Computed values

Task: estimate the r2SCAN result for Mg$_5$Ag$_4$Bi (space group P4/mmm).
Answer: Mg–Ag nearest-neighbor distance 2.86 angstrom and Mg–Bi nearest-neighbor distance 3.33 angstrom

Q: What does r2SCAN give for MgTi2Ir3 (space group P4/mmm)?
A: The Ti–Ir nearest-neighbor distance is 2.59 angstrom and the Mg–Ir nearest-neighbor distance is 2.78 angstrom.

Q: What does r²SCAN+rVV10 give for C$_{13}$H$_{17}$NO (space group P2$_1$)?
A: The H–N nearest-neighbor distance is 1.02 angstrom, the C–H nearest-neighbor distance is 1.08 angstrom, the C–O nearest-neighbor distance is 1.24 angstrom and the nearest-neighbour spacing d(C–C) is 1.39 angstrom.

Q: What does r²SCAN+rVV10 give for K$_3$Cu$_2$Cl$_6$ (space group Immm)?
A: The Cu–Cl nearest-neighbor distance is 2.37 angstrom and the K–Cl nearest-neighbor distance is 3.09 angstrom.

Q: What does r²SCAN+rVV10 give for Na$_2$TmYTe$_4$ (space group P2/m)?
A: The Tm–Te nearest-neighbor distance is 3.05 angstrom, the Y–Te nearest-neighbor distance is 3.08 angstrom and the Na–Te nearest-neighbor distance is 3.19 angstrom.

Task: estimate the r²SCAN+U result for TiP$_3$O$_9$ (space group Cc).
Answer: P–O nearest-neighbor distance 1.49 angstrom and Ti–O nearest-neighbor distance 2.01 angstrom

Task: estimate the r2SCAN result for BaCu$_2$As$_2$ (space group P4/nmm).
Answer: Cu–As nearest-neighbor distance 2.52 angstrom and Ba–Cu nearest-neighbor distance 3.33 angstrom

Task: estimate the r²SCAN+rVV10 result for dimorphite (As$_4$S$_3$) (space group Pnma).
Answer: As–S nearest-neighbor distance 2.22 angstrom

Task: estimate the r2SCAN result for Zr$_2$TiNiPd$_3$As$_4$ (space group Pm).
Answer: Ni–As nearest-neighbor distance 2.40 angstrom, Pd–As nearest-neighbor distance 2.43 angstrom, Zr–As nearest-neighbor distance 2.66 angstrom and Ti–As nearest-neighbor distance 2.70 angstrom

Q: What does r²SCAN+rVV10 give for Ra$_2$Po$_3$ (space group P$\bar{1}$)?
A: The nearest-neighbour spacing d(Po–Po) is 3.24 angstrom and the Ra–Po nearest-neighbor distance is 3.62 angstrom.

Q: What does r2SCAN give for Zr$_4$C$_2$SbTe (space group P$\bar{6}$m2)?
A: The Zr–C nearest-neighbor distance is 2.36 angstrom, the Zr–Te nearest-neighbor distance is 2.96 angstrom and the Zr–Sb nearest-neighbor distance is 3.01 angstrom.

Task: estimate the r2SCAN result for SrRhAtO$_6$ (space group P312).
Answer: Rh–O nearest-neighbor distance 1.99 angstrom, At–O nearest-neighbor distance 2.07 angstrom and Sr–O nearest-neighbor distance 2.52 angstrom

Task: estimate the r2SCAN result for SrLa12Ni6 (space group Im-3).
Answer: nearest-neighbour spacing d(Ni–Ni) 2.55 angstrom, La–Ni nearest-neighbor distance 2.73 angstrom and Sr–La nearest-neighbor distance 3.91 angstrom

Task: estimate the r2SCAN result for Zr$_7$Ag (space group Fm$\bar{3}$m).
Answer: Zr–Ag nearest-neighbor distance 3.16 angstrom and nearest-neighbour spacing d(Zr–Zr) 3.16 angstrom

Task: estimate the r²SCAN+rVV10 result for KPbPmBr$_6$ (space group P$\bar{3}$1c).
Answer: Pm–Br nearest-neighbor distance 2.87 angstrom, Pb–Br nearest-neighbor distance 3.02 angstrom and K–Br nearest-neighbor distance 3.24 angstrom

Q: What does r2SCAN give for Y$_5$Ni$_2$Ga (space group I4/mcm)?
A: The nearest-neighbour spacing d(Ni–Ni) is 2.66 angstrom, the Y–Ni nearest-neighbor distance is 2.85 angstrom and the Y–Ga nearest-neighbor distance is 3.20 angstrom.